Simulation summary

Compound & System & Functional & Remark & Initial-state O 1s binding-energy shift (relative to its element's mean in the defect-free film) [eV] & Initial-state O 1s binding-energy shift (relative to the same atom without the defect) [eV] \\
\hline
low-density amorphous InGaZnO$_{4}$ (5.24 g/cm³) & O atom (bonded to 1 In, 1 Ga and 1 Zn; 3.65 Å from the defect) at an O vacancy (charge +2; the missing O was bonded to 2 Ga and 1 Zn; nearest metals Zn at 2.8 Å, Ga at 3.0 Å, Ga at 3.1 Å, Ga at 3.1 Å and Zn at 3.1 Å) & DFT-r2SCAN & not checked against measurements; a learned potential made the glass; includes a lasting rearrangement of the glass; without the cell's charged background, about 0.2 eV higher per unit of positive charge; with the core hole its sign may differ & 0.66 & -0.10 \\